{"formula": "Co2TaTe2", "sg": "Pbam", "xc": "r2SCAN+rVV10", "max. atomic moment [μB]": 1.11, "magnetization [T]": 0.00, "Fermi-level spin polarization magnitude [%]": 0.00, "E(lowest non-FM order) − E(FM) [meV per magnetic atom]": -19}
{"formula": "aluminum tin vanadium oxide (Al16Sn7VO32)", "sg": "Cm, No. 8", "xc": "r2SCAN", "remark": "the magnetic order is undecided", "max. atomic moment [μB]": 2.16, "magnetization [T]": 0.05, "E(lowest non-FM order) − E(FM) [meV per magnetic atom]": 0.0}
{"formula": "fergusonite gadolinium niobate", "xc": "r2SCAN", "max. atomic moment [μB]": 6.88, "magnetization [T]": 0.00, "E(lowest non-FM order) − E(FM) [meV per magnetic atom]": -1}
{"formula": "vanadium ruthenium phosphide (VRuP2)", "sg": "P2_1/m, No. 11", "xc": "r2SCAN", "max. atomic moment [μB]": 1.03, "magnetization [T]": 0.00, "Fermi-level spin polarization magnitude [%]": 0.00, "E(lowest non-FM order) − E(FM) [meV per magnetic atom]": -48}
{"formula": "V2Si4O11", "sg": "P-1", "xc": "r2SCAN+U", "remark": "the magnetic order is undecided", "max. atomic moment [μB]": 1.46, "magnetization [T]": 0.00, "E(lowest non-FM order) − E(FM) [meV per magnetic atom]": 0.0}
{"formula": "intermetallic GdMgIn", "sg": "P-62m, No. 189", "xc": "r2SCAN+rVV10", "remark": "the magnetic order is undecided", "max. atomic moment [μB]": 7.23, "magnetization [T]": 0.00, "Fermi-level spin polarization magnitude [%]": 0.00, "E(lowest non-FM order) − E(FM) [meV per magnetic atom]": -32}
{"formula": "PrCrTeO6", "sg": "P-31c", "xc": "r2SCAN+rVV10", "remark": "4f moments left out", "max. atomic moment [μB]": 2.39, "magnetization [T]": 0.00, "E(lowest non-FM order) − E(FM) [meV per magnetic atom]": -7}
{"formula": "intermetallic Fe5Ni4", "sg": "I4/mmm, No. 139", "xc": "r2SCAN", "max. atomic moment [μB]": 3.00, "magnetization [T]": 1.95, "Fermi-level spin polarization magnitude [%]": 32, "E(lowest non-FM order) − E(FM) [meV per magnetic atom]": 103}
{"formula": "lanthanum nickel oxide (La18Ni12O41)", "sg": "Cm, No. 8", "xc": "r2SCAN+U", "max. atomic moment [μB]": 1.62, "magnetization [T]": 0.00, "E(lowest non-FM order) − E(FM) [meV per magnetic atom]": -18}
{"formula": "MnZn15Ge16P32", "sg": "I-4", "xc": "r2SCAN", "remark": "the magnetic order is undecided", "max. atomic moment [μB]": 3.98, "magnetization [T]": 0.05}
{"formula": "sodium uranium chloride (NaUCl6)", "sg": "R3, No. 146", "xc": "r2SCAN+rVV10", "remark": "the magnetic order is undecided", "max. atomic moment [μB]": 1.09, "magnetization [T]": 0.05, "E(lowest non-FM order) − E(FM) [meV per magnetic atom]": 0.0}
{"formula": "scandium iridium oxide (Sc6IrO12)", "sg": "R-3, No. 148", "xc": "r2SCAN", "remark": "the magnetic order is undecided", "max. atomic moment [μB]": 1.20, "magnetization [T]": 0.16, "E(lowest non-FM order) − E(FM) [meV per magnetic atom]": -5}
{"formula": "strontium chromium hafnium nitride (Sr8CrHf7N16)", "sg": "C2/m, No. 12", "xc": "r2SCANh", "remark": "the magnetic order is undecided", "max. atomic moment [μB]": 2.29, "magnetization [T]": 0.06, "E(lowest non-FM order) − E(FM) [meV per magnetic atom]": -4}
{"formula": "intermetallic CrRu3", "sg": "P6_3/mmc, No. 194", "xc": "r2SCAN", "max. atomic moment [μB]": 2.39, "magnetization [T]": 0.17, "Fermi-level spin polarization magnitude [%]": 3, "E(lowest non-FM order) − E(FM) [meV per magnetic atom]": 66}
{"formula": "zirconium manganese silicide (ZrMnSi2)", "sg": "Immm, No. 71", "xc": "r2SCAN", "max. atomic moment [μB]": 2.45, "magnetization [T]": 0.00, "Fermi-level spin polarization magnitude [%]": 0.00, "E(lowest non-FM order) − E(FM) [meV per magnetic atom]": -40}
{"formula": "intermetallic ZrHg", "sg": "P4/mmm, No. 123", "xc": "r2SCAN", "remark": "the magnetic order is undecided", "max. atomic moment [μB]": 0.50, "magnetization [T]": 0.00, "Fermi-level spin polarization magnitude [%]": 0.00, "E(lowest non-FM order) − E(FM) [meV per magnetic atom]": -2.2}